| formula | symmetry | functional | result |
|---|---|---|---|
| InGa2Al2P5 | Imm2, no. 44 | r2SCAN+D3(BJ)-ATM | cell volume per atom 21 A^3/atom |
| La2InSi | P4/mmm, no. 123 | v2-sregTM | mean density of states in a window of roughly ±0.2 eV centred on E_F 0.658 states/eV per atom; Fermi velocity averaged over the Fermi surface 3.943 10⁵ m/s |